Computed values

wurtzite Al0.67Sc0.33N with Ga on 16.7% of the cation sites ((0001) film at +3% biaxial strain, one quasi-random Al24Sc16Ga8N48 cell, lowest unconstrained path found for polarization reversal in 48 formula units) was studied in r2SCAN meta-GGA (remark: not checked against measurements), where its ΔEsw (switching barrier) equals 51.0 meV per formula unit.